Simulation summary

1. formation of Pt(s), 2 CH2CCH2(g) and 2 H2O(g) from Pt(CH2CHCH2)2(g) and H2O2(g): optB88-vdW//rev-vdW-DF2 (remark: this method missed its lab check, putting depositions too far uphill) electronic reaction energy ΔEr -1.67 eV, free energy change of the reaction at 200 °C, 1 bar of each gas -3.41 eV, free energy change of the reaction at 300 °C, 1 bar of each gas -3.74 eV, free energy change of the reaction at 400 °C, 1 bar of each gas -4.06 eV